Task: estimate the rMGGAC result for NbO in Pm-3m (-0.75% uniaxial strain along [111]).
Answer: DOS within ~0.2 eV of E_F 0.339 states/eV per atom

Task: estimate the WC result for Zr₃TaC₂N₂ in R-3m.
Answer: DOS within ~0.2 eV of E_F 0.301 states/eV per atom

Q: What does r2SCAN give for Ag3PSe4 in P-43m (on the lattice of Ag3PS4)?
A: The DOS within ~0.2 eV of E_F is 0.106 states/eV per atom.

Task: estimate the PBEsol result for TiCrAl₆ in P4/mmm.
Answer: DOS within ~0.2 eV of E_F 0.502 states/eV per atom, spin polarisation in the vicinity of the Fermi level 16.03 %, maximum local spin moment 1.661 μB, magnetocrystalline anisotropy K per atom (K > 0 for an easy axis) -0.001 meV per atom, magneto-crystalline anisotropy energy (MAE) per volume (positive values favour an easy axis) -0.007 MJ/m³ and μ_orb of the most magnetic element -0.010 μB

Q: What does r2SCAN+rVV10 give for InFeRh4Al2 in P4/mmm (remark: not the ground state)?
A: The DOS within ~0.2 eV of E_F is 0.471 states/eV per atom, the spin polarisation in the vicinity of the Fermi level is -36.47 % and the maximum local spin moment is 3.477 μB.

Q: What does optB88-vdW give for ordered Ge₀.₈Si₀.₂C in R3m?
A: The DOS within ~0.2 eV of E_F is 0.155 states/eV per atom.

Q: What does r2SCAN+SOC give for L10 VRh (+2% uniaxial strain along [100], other dimensions held)?
A: The DOS within ~0.2 eV of E_F is 1.079 states/eV per atom, the Fermi-surface average of v_F is 4.361 10⁵ m/s, the energy difference ΔE with respect to the unstrained lattice is 6.808 meV per atom and the σ_uniaxial (tensile > 0) is 7.925 GPa.

Q: What does PBEsol give for Ti₃Mo₂C₂N₃ in R3m?
A: The DOS within ~0.2 eV of E_F is 0.434 states/eV per atom.